## (001)-oriented La$_3$NbO$_7$ surface [C222$_1$, no. 20], terminated by La$_2$O$_3$ over O, from the bulk band edges
HSE06 hybrid DFT results
electron affinity (EA): 0.28 eV

## jeppeite (K$_2$Ti$_6$O$_{13}$) [C2/m, no. 12], (100) surface plane, terminated by a half-occupied layer of O over K, from the bulk band edges
r2SCAN meta-GGA results
electron affinity (EA): 2.89 eV

## (110)-oriented Ag$_2$CdGeTeSe$_3$ surface [Cm, no. 8], terminated by a half-occupied layer of Se over Ag and Se, from the bulk band edges
HSE06 hybrid DFT results
electron affinity (EA): 5.38 eV

## Al8SbAs7 [F-43m], (110) surface, ending in Al4SbAs3 over Al4As4, from the bulk band edges
HSE06 hybrid DFT results
electron affinity (EA): 3.95 eV